We ran r2SCAN on HSE06 geometries on the F_C–Si_C center in 4H-SiC (P6_3mc, no. 186) (4H polytype, charge 0, spin 1/2, on the quasi-cubic site of C and the quasi-cubic site of C, about C1 symmetry, nucleus: F with 1 Si at 1.62 Å, part of the defect, 2.19 Å from the atom with the most spin) (remark: in a test radical the isotropic part was over 25% off the all-electron value) and found that its ¹⁹F isotropic hfc constant is 581 MHz and its axial component b of the fluorine-19 hyperfine interaction (A∥ = a_iso + 2b) is 49.3 MHz.